Simulation summary

At the PBE+D4 level, a 2D slab of indium selenide (InSe) shows an ionization potential of 6.0 eV.

According to PBE0@PBE, a sheet of In2SeS (remark: doubtful) has an ionization potential of 7.1 eV.

According to PBE, a 2D slab of BiInSb4Se6Te3 (biaxial in-plane strain ε = +1.2%) (remark: doubtful) has an ionization potential of 5.2 eV.

According to HSE06, a 2D slab of zirconium tin sulfide (ZrSnS4) has an ionization potential of 7.2 eV.

According to r2SCAN, a sheet of As4Se3S3 (+2% uniaxial strain along a shortest lattice vector) (remark: doubtful) has an ionization potential of 5.9 eV.

At the PBEsol level, a 2D slab of Ge2MoCrTe6 (biaxial in-plane strain ε = +2%) shows an ionization potential of 5.1 eV.

At the PBEsol level, a 2D slab of ordered WS0.5Se1.5 (remark: doubtful) shows an ionization potential of 5.4 eV.

At the PBE level, a 2D slab of Ge2BiSb3Te8 (biaxial in-plane strain ε = +1.5%) (remark: doubtful) shows an ionization potential of 4.7 eV.

According to r2SCAN, a sheet of Hf2Zr3S10 (-2.4% biaxial strain in its plane) has an ionization potential of 6.6 eV.

At the PBE+SOC level, a 2D slab of Sc2Se2Te shows an ionization potential of 5.4 eV.

According to r2SCAN, a 2D slab of ordered In0.5Ga0.5S0.5Se0.5 (biaxial in-plane strain ε = +1%) (remark: doubtful) has an ionization potential of 6.3 eV.

At the HSE06 level, a sheet of BiSbI6 shows an ionization potential of 6.7 eV.

At the PBEsol level, a sheet of WMoSe3Te (+1.5% uniaxial strain in its plane, at right angles to a shortest lattice vector, other dimensions held) (remark: doubtful) shows an ionization potential of 5.4 eV.

According to PBE+D3, a 2D slab of gallium selenide (GaSe) has an ionization potential of 5.4 eV.

According to HSE06@PBE, a sheet of Bi2Al2As3Br3 (remark: doubtful) has an ionization potential of 5.5 eV.

According to PBEsol, a 2D slab of tungsten selenide (WSe2) has an ionization potential of 5.1 eV.

According to PBE, a 2D slab of ordered W0.5Mo0.5O2 has an ionization potential of 6.5 eV.

According to RPBE, a sheet of InTe has an ionization potential of 4.9 eV.

At the PBE level, a sheet of MoO3 (+1% uniaxial strain in its plane, at right angles to a shortest lattice vector, other dimensions held) shows an ionization potential of 8.6 eV.

According to rSCAN, a 2D slab of ordered BiAsSe0.5Te2.5 (remark: doubtful) has an ionization potential of 5.1 eV.

At the r2SCAN+rVV10 level, a 2D slab of ordered GeS0.5Se0.5 (biaxial in-plane strain ε = +2%) shows an ionization potential of 4.8 eV.

According to PBEsol, a sheet of WMoO6 (+1% biaxial strain in its plane) (remark: doubtful) has an ionization potential of 8.9 eV.

According to LDA, a 2D slab of BiAsSe2Te (remark: doubtful) has an ionization potential of 6.0 eV.

At the PBE level, a 2D slab of BiSbSTe2 (biaxial in-plane strain ε = +3%) (remark: doubtful) shows an ionization potential of 5.3 eV.

According to PBEsol, a 2D slab of magnesium lead oxide (MgPbO2) (biaxial in-plane strain ε = +3%) (remark: doubtful) has an ionization potential of 4.6 eV.

According to TPSS, a sheet of In5GaSe6 (+1.2% biaxial strain in its plane) (remark: doubtful) has an ionization potential of 6.0 eV.

According to r2SCAN+D4, a 2D slab of HAlO2 (uniaxial strain ε_yy = +2.4%, y in-plane and ⊥ shortest lattice vector) has an ionization potential of 6.1 eV.

At the LDA level, a 2D slab of BiSb3S6 (remark: doubtful) shows an ionization potential of 5.6 eV.

At the PBE level, a 2D slab of hafnium oxide (HfO2) shows an ionization potential of 7.9 eV.

According to PBEsol, a 2D slab of ordered W0.5Mo0.5S2 has an ionization potential of 5.7 eV.

At the r2SCAN level, a 2D slab of MoSSe (biaxial in-plane strain ε = +6%) (remark: doubtful) shows an ionization potential of 5.4 eV.

At the PBE level, a 2D slab of ScSnSbSe4 (remark: doubtful) shows an ionization potential of 5.0 eV.